First-principles data

Calculations on an iridium dopant on a titanium site in rutile TiO<sub>2</sub> (space group No. 136) (charge +2, spin 3/2, about D2h symmetry, nucleus: O with 1 Ir at 1.94 Å and 2 Ti at 2.01 to 2.02 Å, 1.94 Å from the atom with the most spin, mean of 2 alike) with PBEsol on HSE06 geometries yield an isotropic ¹⁷O hyperfine coupling a of -0.23 MHz, an axial ¹⁷O hyperfine coupling b (A∥ = a + 2b) of -2.83 MHz, a quadrupole coupling eQVzz/h of ¹⁷O of -4.97 MHz and a net spin on the atom (in its Voronoi cell) of 0.107 electrons.